Calculated properties

crystal & symmetry & case & lab value & method & result \\
\hline
Gd6BiO12 & R-3 & neutral O interstitial, 38-atom cell, from the pure elements & - & DFT-PBEsol & formation energy E$_{f}$ 0.79 eV \\
silver tetracyanoborate & P$\bar{4}$3m & $\mathrm{Zn_{Ag}}$ center, 25% Zn & - & DFT-r2SCAN & calculated largest energy gap near the Fermi level 4.090 eV; calculated energy of the lowest unoccupied state relative to the highest occupied state 0.000 eV \\
AgNbZr$_{2}$ & - & (110)-cut slab, about 7 Å thick & - & DFT-r2SCAN & work function Φ 4.13 eV \\
Au$_{5}$Bi$_{4}$Cu & I4 & (110) slab, 18.2 Å film & - & HISS & near-Fermi-level density of states (DOS, window half-width ≈ 0.2 eV) 0.375 states/eV per atom \\
BrCaHS & P6$_{3}$mc & $\mathrm{Se_{Br}}$ center, 1 in 18 & - & r²SCAN+D4 & substitutional energy 2.79 eV \\
chalcopyrite zinc germanium nitride & - & (110) slab, 6.4 Å film & bulk ZnGeN2 (Pna21): band gap 3.4 eV (direct) & DFT-HSE06 & calculated energy band gap 2.68 eV \\
Ba$_{5}$Sr$_{2}$ & - & (11$\bar{2}$0)-cut slab, about 10 Å thick ({110} on the underlying cubic axes), with K for the outermost Ba & - & DFT-r2SCAN & calculated energy band gap 0.00 eV \\
C$_{2}$CrMo & P6$_{3}$/mmc & - & - & DFT-r2SCAN & near-Fermi-level density of states (DOS, window half-width ≈ 0.4 eV) 0.569 states/eV per atom \\
MgS$_{3}$Te$_{3}$Zn$_{5}$ & P3m1 & - & - & MS1 & calculated largest energy gap near the Fermi level 0.587 eV; calculated energy of the lowest unoccupied state relative to the highest occupied state 0.587 eV \\
Al$_{3}$Ge$_{2}$Sc$_{3}$Zn & P$\bar{6}$2m & (10$\bar{1}$0) slab, 17.6 Å film & - & DFT-r2SCAN & work function Φ 3.37 eV \\
BaCuSn & P6$_{3}$/mmc & $\mathrm{Au_{Cu}}$ center, 1 in 8 & - & DFT-r2SCAN & near-Fermi-level density of states (DOS, window half-width ≈ 0.4 eV) 0.676 states/eV per atom \\
Hf$_{3}$N$_{8}$Ti$_{5}$ & R$\bar{3}$m & $\mathrm{Zr_{Hf}}$ center (site 1 of 2), 16.7% Zr & - & MS1 & near-Fermi-level density of states (DOS, window half-width ≈ 0.4 eV) 0.371 states/eV per atom \\